Calculated properties

[TPSS] TaZrN2 (P-6) (remark: doubtful: it includes the strain energy of another functional's geometry): energy of formation = -1.39 eV per atom
[SCAN] Ga-Bi compound GaBi (P4/mmm, #123) (remark: doubtful: it relaxed to a cell whose proportions differ from the given one's by over 8%): energy of formation = 0.22 eV per atom
[DFT-r2SCAN] In₃Al₃N₂Sb₄ (P3m1, #156): energy of formation = -0.07 eV per atom
[AM05] TaSiC₂ (R3m, #160): energy of formation = 0.12 eV per atom